Computed values

Crystal  System  Method  Remark  Lattice thermal conductivity at 200 K [W/(m K)]  Lattice thermal conductivity at 400 K [W/(m K)]  Lattice thermal conductivity at 600 K [W/(m K)]
4H-carborundum  substitutional Ni impurity at the Si site (Ni_Si), 4H, Si(h) site, charge state -1, 3 unpaired electrons, free-carrier scattering neglected, defect concentration 1×10²⁰ cm⁻³, directionally averaged  PBEsol (partly with r²SCAN force constants) + T-matrix and Boltzmann transport  the same calculation in r2SCAN missed its lab check on dopants that give free carriers; the defect's scattering is probably a little low; leaves out scattering by the defect's spin or reorientation; from a small supercell, whose images affect the defect strongly  366  147  97.7